Simulation summary

the reaction Ta(N(CH3)2)3(NH)* + H* → Ta(N(CH3)2)2(NH)* + HN(CH3)2* on N-terminated ε-TaN(10-11) by rev-vdW-DF2 (remark: the saddle is only one stage's, and another may be higher; a much lower path may exist; DFT didn't follow the whole path) => TS Ta···N distance (bond cleavage) 2.28 Å, forming N-H bond distance at the TS 1.45 Å, ν_imag of the transition state (magnitude, slab frozen) 1065 cm-1, Bader charge on the adsorbate in the transition state (net) -0.23 e, zero-point vibrational energy correction to the forward reaction barrier -0.03 eV